First-principles data

Compound & Space group & Method & B0 [GPa] \\
\hline
YbHCl & P4/nmm & HSE06 & 42 \\